Calculated properties

Crystal; Symmetry; System; Theory; Remark; ¹⁴N Fermi contact hyperfine constant [MHz]; Dipolar hyperfine coupling T of ¹⁴N (A∥ = A_iso + 2T) [MHz]; ¹⁴N quadrupole coupling constant e²qQ/h [MHz]; N↑ − N↓ in the atom's Voronoi cell [electrons]
wurtzite AlN; P6_3mc; (Zn(Al) + H(i)) complex, charge -1, spin 1/2, about Cs symmetry, nucleus: N with 4 Al at 1.88 to 1.91 Å, 2.33 Å from the atom with the most spin; DD-PBE0 on HSE06 geometries; this charge is never the stable one; 8.56; 2.92; -0.09; 0.052